Calculated properties

crystal, system, theory, remark, Bader charge of O (ground state) [e], "Bader charge of O (with the core hole, counting its charge) [e]"
amorphous SiO2 bearing 4.1 OH groups per square nanometer, "surface O atom (bonded to Si, and to Mo of the adsorbate; 0.4 Å below the adsorbate-free surface's top heavy atom) beside the adsorbed product of the step O-H* + O-Mo(NtBu)2(NMe2)* → (O)2Mo(NtBu)2* + HNMe2 (earlier: Mo(NtBu)2(NMe2)2 binds at O-H and loses NMe2 as HNMe2), coverage 0.69 per nm²", r2SCAN on r2SCAN+rVV10 geometries, "one small patch, and a learned potential made the glass; the surface is metastable, as it has a lower form; the product may have lower forms", -1.41, -0.82